Computed values

Compound, Space group, System, Theory, Remark, Result
tetragonal barium metaplumbate, -, -, PBEsol, -, heat of formation -1.82 eV atom⁻¹
WTeO6, #148, "neutral W monovacancy, +1% biaxial strain in the (0001) plane of the ordered structure, 32-atom supercell, referenced to the pure elements", PBE, -, E_f 17.26 eV
PbSi5Ge6, P3m1, "Ga substituting for Si (site 3 of 5), 20% Ga", PBE, -, cell parameter a 4.044 angstrom; unit-cell edge length c 20.33 angstrom; average distance from the impurity site to the 4 nearest atoms 2.506 angstrom; relative change in volume per atom 1.305 %
rock-salt hafnium nitride, -, "(001) surface plane, 9.0 Å thick layer", MACE-MPA-0 (machine-learned potential), -, γ_surf 1.36 J/m2
Fe3Ni2, -, "(110) surface slab, ~8 Å thick ({321} of the parent cubic lattice), outermost Fe replaced by Ru", PBE, -, magnetic moment 1.45 Bohr magnetons per atom
ordered W0.5Mo0.5S1.5Se0.5, #156, "neutral S on the Mo site, 24-atom cell, chemical potentials of the pure elements", LDA, doubtful: it includes the strain energy of another functional's geometry, E_f 5.69 eV
KBi2, Fd-3m, "Sb substituting for Bi, 1 in 16", SCAN, "doubtful: the k-mesh, or the interpolation on it, may be too coarse", N(E) within ~0.4 eV of EF 0.269 states/eV per atom
WTiO4, #119, "(100) surface plane, 5.9 Å thick layer", r²SCAN, -, work function 4.52 eV
RuCoAl2, #225, -, PBE, doubtful, N(E) within ~0.4 eV of EF 0.497 states/eV per atom
SrCuSb, #194, -, r²SCAN, "doubtful: the average over energy may be far from the value at the Fermi level itself, and can even change the other way", N(E) within ~0.4 eV of EF 0.186 states/eV per atom
δ-Pd2Al3, -, "Cd replacing Al (6-fold site), 1 in every 18 substituted", rSCAN, -, N(E) within ~0.4 eV of EF 0.247 states/eV per atom
YSc2Al2N5, Immm, -, PBE, -, average nearest-neighbor distance around Al (CN = 6) 2.206 angstrom